Simulation summary

RuCu3Al8 [C222], -1% biaxial strain in the (010) plane; LDA; density of states within about 0.4 eV of the Fermi energy 0.391 states/eV per atom; mean biaxial stress (tension positive) -1.998 GPa
zirconium tungsten nitride (ZrW2N3) [Immm], on the lattice of ZrTi2N3; GGA-PBEsol; density of states within about 0.2 eV of the Fermi energy 0.522 states/eV per atom
NiCo2SiGe [P3m1], +4.5% shear strain between [11-20] and [0001]; GGA-PBEsol; calculated bandgap energy 0.0 eV
AuBS2 [P3m1]; SevenNet-0 (machine-learned potential); elastic stiffness c11 47.56 GPa; elastic stiffness c12 126.7 GPa; elastic stiffness c13 101.9 GPa; elastic stiffness c33 232.9 GPa; elastic stiffness c44 1.41 GPa
Co2GaAl intermetallic [P4/mmm], +3% uniaxial strain along [110]; GGA-PBEsol; lowest optical-branch frequency at the BZ center (negative for an imaginary mode) 177.1 cm-1
lanthanum iodide (LaI3) [P6_3/m]; GGA-PBE; lowest optical-branch frequency at the BZ center (negative for an imaginary mode) 39.51 cm-1; mean electronic dielectric constant ε∞ 5.388; static refractive index n(0) averaged over directions 2.321; optical birefringence (extraordinary minus ordinary) 0.134
silver mercury oxide (Ag2HgO2) [I4/mmm]; r²SCAN; density of states within about 0.2 eV of the Fermi energy 0.239 states/eV per atom
W3NbS4Te4 [Pm]; GGA-PBE (remark: doubtful: it includes the strain energy of another functional's geometry); ΔHf -0.4 eV atom⁻¹
yttrium gallium nitride (YGaN2) [P3m1]; vdW-DF-cx; electron band mass 0.14 m₀
cadmium indium gallium oxide (Cd2InGa3O8) [R-3m]; GGA-PBEsol (remark: doubtful); direction-averaged hole mass mh (harmonic mean) 2.551 m₀
Pt2Pd2GeSn [Pmmm]; PBE+SOC; density of states within about 0.2 eV of the Fermi energy 0.280 states/eV per atom
Au2AsPO8 [C2]; GGA-PBE; distance from arsenic to the closest atom in its first coordination shell 1.732 Å; distance from arsenic to the furthest atom in its first coordination sphere 1.737 Å
CdInAlO4 [R3m]; r²SCAN (remark: doubtful: it includes the strain energy of another functional's geometry); ΔHf -2.2 eV atom⁻¹
Cs2TaNbO6 [Pmm2], -1.2% biaxial strain in the (001) plane; WC; mean atomic volume 17 Å³ per atom
strontium scandium tin silicide (SrScSn2Si2) [Amm2], -0.5% biaxial strain in the (001) plane; LDA (remark: doubtful); strain energy 0.438 meV/atom
MgAl2S2Se2 [I4_1md], +1.2% biaxial strain in the (001) plane; GGA-PBEsol; strain perpendicular to the (001) plane -1.618 %
tantalum vanadium sulfide (Ta3VS10) [Pm], at 5 GPa; HSE; calculated bandgap energy 0.0 eV
ZnSiN2 [P3m1], +1% uniaxial strain along [0001]; HSE06@PBE; calculated minimum direct band gap 2.187 eV
lanthanum aluminum gallium selenide (La2AlGaSe6) [P4/mmm]; LDA; density of states within about 0.2 eV of the Fermi energy 0.259 states/eV per atom
zirconium tin selenide (ZrSnSe4), two-dimensional (2D) nanosheet, +4.8% uniaxial strain in its plane, at right angles to a shortest lattice vector; RPBE (remark: doubtful); work function 5.8 eV
scandium indium telluride (Sc2In2Te3) [R-3m]; PET-MAD-S 1.6 (machine-learned potential) (remark: doubtful: it includes the strain energy of another functional's geometry); ΔHf -0.5 eV atom⁻¹
h-BN, -3% biaxial strain in the (0001) plane; rev-vdW-DF2; strain perpendicular to the (0001) plane -0.518 %
BBiO4 [I-4]; AM05; elastic stiffness c33 32.56 GPa; elastic stiffness c44 15.96 GPa; Poisson's ratio (Voigt–Reuss–Hill average) 0.329; polycrystalline P-wave velocity 2.932 km s⁻¹; polycrystalline transverse sound velocity 1.480 km s⁻¹; ΘD (elastic) 206.7 K
SiPCl [P1], +0.8% uniaxial strain along [001]; PBEsol+D3(BJ); calculated minimum direct band gap 0.811 eV